Compound & Space group & Method & E$_{form}$ [eV/atom] \\
\hline
Pt$_3$In & P6$_3$/mmc, #194 & GGA-PBEsol & -0.32 \\